TlInCl2 [P4/mmm, tetragonal] | an estimate of the branch point (r²SCAN+rVV10) | charge neutrality level above the VBM: 0.88 eV
Cd9O2S7 [P-4m2, tetragonal] | an estimate of the branch point (r²SCAN+rVV10) | charge neutrality level above the VBM: 1.48 eV
Tl2Ge2O7 [C2/m, monoclinic] | an estimate of the branch point (r²SCAN) | charge neutrality level above the VBM: 2.67 eV
HgGa2O4 [Fd-3m, cubic] | an estimate of the branch point (r²SCAN+rVV10) | charge neutrality level above the VBM: 2.54 eV
Hg4InGa7O16 [R-3m, rhombohedral] | an estimate of the branch point (r²SCAN+rVV10) | charge neutrality level above the VBM: 2.49 eV